Calculated properties

crystal  symmetry  theory  remark  calculated band gap [eV]
triclinic C₁₆H₂₀N₂O₆  P1̄  HSE06  -  4.40
trigonal YInMo₂O₈  P3̄m1  HSE06  -  4.01
monoclinic Nb₂PdTe₅  C2/m  HSE06  -  0.00
C19H17NS  P-1  HSE06  -  4.74
orthorhombic TlBa₂LaCu₂O₇  Pmm2  HSE06  -  2.55
K3PaPu2Te6  C2/m  r2SCAN+rVV10  -  0.00
rhombohedral Y₈As₄PSe₃  R3̄m  r²SCAN  -  0.00
orthorhombic PrTeI  Pmmn  HSE06  4f levels left out  0.94